YNi₂Si₂ in I4/mmm, #139, under biaxial strain of +1% in the (110) plane; HSE (remark: without LO-TO splitting); highest Γ-point phonon frequency: 365 cm⁻¹